Computed values

Compound; Symmetry; Theory; S-wave velocity of the polycrystalline material [km/s]; Debye temperature ΘD from the average sound velocity [K]
ordered HfTa2Si1.5Ge0.5; Amm2; PET-MAD-S 1.6 (machine-learned potential); 2.915; 378.2
Ba2MgP2; Cmc21; PBEsol; 2.462; 263.5